Simulation summary

compound, case, method, remark, Bader charge on Hf in the ground state [e], Bader charge of Hf with the core hole (hole charge included) [e]
bare monoclinic-phase HfO₂ (001) substrate, "surface Hf atom (bonded to 6 O, and to O of the adsorbate; 1.1 Å below the adsorbate-free surface's top heavy atom) beside intact adsorbed hexafluoroacetylacetone (enol), θ = 0.95 nm⁻²", r2SCAN on r2SCAN+rVV10 geometries, "the surface is metastable, as it has a lower form; at best metastable, as a reacted form is lower; a bond of the surface opens", 2.65, 2.80